DFT results

hausmannite (Mn3O4) | SCAN | second-order elastic constant C33 170 GPa | second-order elastic constant C44 50.5 GPa | second-order elastic constant C66 27.4 GPa
Fe2GeO4 (Fd-3m) | HSE06 | heat of formation -1.68 eV per atom